| Compound | Case | Theory | Remark | Closest Sn···Sn contact within the cluster [angstrom] | Shortest interatomic distance to H in the surface [angstrom] | Total Bader charge of the cluster [e] | net Hirshfeld spin moment of the cluster [μ_B] | Cluster adhesion energy referenced to the unrelaxed gas-phase cluster in its supported shape (positive means bound) [eV] |
|---|---|---|---|---|---|---|---|---|
| SiO2(101)-supported Sn_5 (α-cristobalite phase, 2.4 –OSiMe3 and 2.4 –OH per nm² of surface) | lowest flat-lying form | r2SCAN+rVV10 | the flat form isn't level | 2.77 | 3.03 | 0.09 | 0.0 | 0.45 |